Calculated properties

formula; symmetry; system; functional; remark; result
a single Au adatom on Ir(111) under 1.5% of biaxial compression; -; -; r²SCAN+rVV10; not checked against measurements; minimum activation energy for surface diffusion by hopping 0.160 eV
Rh in place of one Si atom 4.9 Å below the Ni/Si-terminated NiSi(111) surface; -; axes b < a < c; RPBE on rescaled rev-vdW-DF2 geometries; the same calculation in rev-vdW-DF2 missed its lab check on pure metals; formation energy of substitutional Rh on the Si site (referenced to the elemental solids) 1.50 eV
three-Ga-backed N dangling-bond trap near the Al2O3-on-Al0.25Ga0.75N(0001) interface; -; 1.0 Å into the Al0.25Ga0.75N from interface 2, the N face, (000-1), of Al0.25Ga0.75N against Al2O3, total charge 0, reaction: N-H → bare N + H on a nearby anion; RPBE + transition-state theory with a kT/h prefactor; "one path at one site in one model; not checked against measurements"; "decadic logarithm of the forward rate constant in 1/s, corrected for zero-point energy, at 125 °C -7.4; decadic logarithm of the forward rate constant in 1/s, corrected for zero-point energy, at 400 °C 1.1"
H transfer to the surface, SiHOC(CF3)(CHC(CF3)(O))* → SiOC(CF3)(CHC(CF3)(O))* + H*, on Rh(100); -; -; rev-vdW-DF2; further bonds break past the saddle; "length of the breaking Si-H bond in the transition state 1.58 Å; rigid-slab imaginary frequency at the first-order saddle point, given as a positive number 359 cm⁻¹; transition-state net Bader charge of the adsorbate -0.15 e; zero-point energy correction to the forward activation energy -0.06 eV"
4H-carborundum; P6_3mc; point defect Ag_Si, 4H, Si(h) site, charge state -1, 2 unpaired electrons, free-carrier scattering neglected, directionally averaged; HSE06 (partly with r²SCAN force constants) + T-matrix and Boltzmann transport; "the same calculation in r2SCAN missed its lab check on dopants that give free carriers; the defect's scattering is probably a little low; leaves out scattering by the defect's spin or reorientation; may not be converged in the phonon mesh; rough, as its electronic state depends on the k-points; the force constants are rough"; "critical defect concentration for a 10% drop in κL at 300 K 9.3e+17 cm⁻³; critical defect concentration for a 50% drop in κL at 300 K 1.9e+19 cm⁻³"
a-SiO2 (4.1 OH/nm²); -; reaction O-H* + Si3H8 → O-SiH2(SiH3)* + SiH4 (first ligand exchange), A_cell = 1.45 nm²; transition-state theory on HSE06-D3(BJ)//r²SCAN+rVV10 with a CCSD(T) cluster correction; "r2SCAN+rVV10 missed its lab check on barriers; one patch of a glass that a learned potential made"; "log10 of the rate constant (s⁻¹) for reaction from the adsorbed state at 300 °C -5.7; log10 of the rate constant (s⁻¹) for reaction from the adsorbed state at 400 °C -3.1"
wet chemical oxidation of the Ge-Si bond in SiGe (cluster model Ge(SiH3)(OH)F-SiH3) by aqueous H2O2; -; stepwise oxidation mechanism, 3 additional explicit waters, etchant concentration 1 mol/L; ωB97M-V/SMD//B3LYP-D4; "this method missed its lab check; no saddle was found, so a constrained structure stands in for it"; electronic energy ΔE of transition state 1 (2 hydrogen transfers and Si–O bond formation) referenced to the free reactants 24.8 kJ mol⁻¹
CCCHC(CF2)O* dissociating to CCCHC(CF)O* + F* on Al/Cu-terminated θ-CuAl2(101); -; -; RPBE//rev-vdW-DF2; not checked against measurements; reaction energy with each species adsorbed separately -1.38 eV
substitutional Mo on the Al sublattice at the NiAl(110)/bcc Ta(110) coincidence interface; -; one solute per 0.70 nm² of interface, lattice-matched at 2:3 surface cells with a 0° twist, mismatch strain of 0.1% and 0.1% taken up by Ta; RPBE; "not checked against measurements; an idealized interface, with no sites tried inside the Ta"; E_seg at the most stable segregation site, relative to a substitutional site in bulk NiAl (negative if bound) -0.60 eV
MoP (molybdenum monophosphide); P-6m2; O trapped at a vacancy of Mo, O neighboring 2 Mo and 4 P, vacancy creation included, reference states: O2(g) for added O, elemental molybdenum for removed Mo; r²SCAN+rVV10 on rescaled r²SCAN geometries; not checked against measurements; "dissolution energy neglecting zero-point vibrations 1.62 eV; energy of dissolution (r2SCAN ZPVE included) 1.64 eV"
Si3H8 adsorbed on Ru/Si-terminated CsCl-type RuSi(110) precovered with 3.1 PF3 per nm²; -; slab cell with a surface area of 0.97 nm²; optB88-vdW//rev-vdW-DF2; "the same calculation in rev-vdW-DF2 missed its lab check on clean surfaces; an adsorbate has partly split; it may split as it lands"; "energy of adsorption (negative = exothermic) -2.10 eV; ΔΔE_ads vs. clean surface (positive = weaker binding) 1.38 eV"
MgZnSe2; P-4m2; point defect Mo_Zn, chemically ordered alloy; DD-RSH-CAM; -; emission FWHM at 300 K for hole capture in charge state 0 0.38 eV
a-In-Ga-O (cation ratio In:Ga = 1:5); -; "O atom (bonded to 1 In and 2 Ga; 3.44 Å from the defect) at an O vacancy holding one H (charge -1; as H on metal; the missing O was bonded to 1 In and 2 Ga; nearest metals Ga at 1.6 Å, Ga at 2.0 Å, In at 2.2 Å, Ga at 3.3 Å and Ga at 3.3 Å)"; DFT-r2SCAN; "such values missed their lab check; a learned potential made the glass; metals trap two of the electrons, and in HSE06 such forms are almost never as stable as charge +1"; "¹⁷O quadrupole coupling C_Q (eQV_zz/h) 5.51 MHz; η (EFG) 0.40"
amorphous In-Ga-Zn-O (In:Ga:Zn = 1:3:2); -; "O atom (neighbours Ga at 1.89 Å (which has 4 O), Zn at 1.93 Å (3 O), Ga at 1.96 Å (5 O); 2.99 Å from the defect) at an O vacancy (charge 0; the missing O was bonded to 2 Ga and 1 Zn; nearest metals Ga at 1.5 Å, Ga at 1.6 Å, Zn at 1.9 Å, Ga at 3.5 Å and Zn at 3.5 Å)"; LAK with a full core hole on r²SCAN geometries; "such values missed their lab check; a learned potential made the glass"; "O K-edge NEXAFS onset shift referenced to the same atom without the defect -0.68 eV; centre-of-gravity shift of the O K-edge absorption spectrum with respect to the same atom in the defect-free cell 0.11 eV"
aqueous conversion of [Mn(C2H5NO2)(OH)(H2O)4]²⁺ (octahedral, quintet, ligand bound by 1 carboxyl O, protonated at amine N) to [Mn(C2H4NO2)(H2O)4]²⁺ (octahedral, quintet, ligand bound by 1 amine N and 1 carboxyl O); -; "balanced by liquid water; ligand, in any protonation state: glycinate"; r²SCAN-D4/SMD//B3LYP-D4 with no outer waters; not checked against measurements; standard Gibbs energy difference (products − reactants) at 25 °C 11.2 kJ mol⁻¹
rutile titanium(IV) oxide; -; point defect V_Ti, net magnetization 2 μB (q = 0), 1 μB (q = -1); DD-r²SCAN; "one charge is never the lowest (negative U); depends on the cell's size"; "configuration-coordinate difference ΔQ between the q = 0 and q = -1 equilibrium geometries 5.91 amu^½ Å; max. atomic displacement, 0/-1 1.02 Å"